Simulation summary

At the GGA-PBEsol level, B4N2AsP in Pm (remark: doubtful: the cell and its end members may not have kept one structure) shows an energy of mixing from B2NP and B2NAs in the Pmn21 structure of 6.201 meV/atom.